Simulation summary

Calculations on Au3In3Sn(10-11) surface in R-3, #148 (13.1 Å thick film) with HSE06 (remark: doubtful) yield an electronic DOS in a window of about ±0.2 eV centered on the Fermi energy of 0.333 states/eV per atom.
Calculations on Y3InN in Pm-3m, #221 with r2SCAN yield a volume per atom of 22 A^3/atom.